r²SCAN ΔSCF on r²SCAN+rVV10 geometries predicts that a Hf atom (in C8H26HfN4; bonded to 4 N, and to 2 O of the surface) of reacted Hf(NMe2)4 (turned into C8H26HfN4 (with H2 from the slab, on O)) on amorphous Ta2O5 surface at a coverage of 4.7 OH per nm² (coverage 0.79 per nm²) (remark: not checked against measurements; one small patch, and a learned potential made the glass; the surface is metastable, as it has a lower form; other products may be lower; less sure for a transition metal in a compound) has a shift of the Hf 4f7/2 core-electron binding energy (CEBE) from that of Hf bonded to 4 N in an isolated Hf(NMe2)4 molecule of 0.80 eV, a Hf 4f7/2 ΔBE (initial state) relative to Hf bonded to 4 N in gaseous tetrakis(dimethylamino)hafnium of 1.69 eV and a final-state effect on the Hf 4f7/2 core-level binding-energy shift relative to Hf bonded to 4 N in gas-phase tetrakis(dimethylamido)hafnium (TDMAH) of -0.89 eV.
HSE06 ΔSCF on r²SCAN+rVV10 geometries predicts that a surface Hf atom (bonded to 4 F and 4 O; 2.2 Å below the adsorbate-free surface's top heavy atom) beside intact adsorbed EtCOOH on fluorinated monoclinic HfO2(-111), with 18.3 F per nm² (coverage 0.76 per nm²) (remark: its lab check passed, but had no case like this; the surface is metastable, as it has a lower form; a bond of the surface opens; less sure for a transition metal in a compound) has an EB(Hf 4f7/2) − EB(substrate Hf 4f7/2) of 0.96 eV.
r²SCAN ΔSCF on r²SCAN+rVV10 geometries predicts that a Hf atom (bonded to 4 N, and to As of the surface) of intact adsorbed Hf(NMe2)4 on clean GaAs(110) surface (coverage 0.74 per nm²) (remark: not checked against measurements; less sure for a transition metal in a compound) has a shift of the Hf 4f7/2 core-electron binding energy (CEBE) from that of Hf bonded to 4 N in an isolated Hf(NMe2)4 molecule of 0.77 eV, a Hf 4f7/2 ΔBE (initial state) relative to Hf bonded to 4 N in gaseous tetrakis(dimethylamino)hafnium of 2.32 eV and a final-state effect on the Hf 4f7/2 core-level binding-energy shift relative to Hf bonded to 4 N in gas-phase tetrakis(dimethylamido)hafnium (TDMAH) of -1.55 eV.
RPBE ΔSCF on r²SCAN+rVV10 geometries predicts that a Hf atom (bonded to 4 N, and to 2 Pd of the surface) of intact adsorbed Hf(NMe2)4 on clean Pd(111) (coverage 0.95 per nm²) (remark: not checked against measurements; less sure for a transition metal in a compound) has a ΔBE Hf 4f7/2 + φ (ref. Hf bonded to 4 N in gaseous Hf(NMe2)4, φ of the adsorbate-free surface) of 0.12 eV.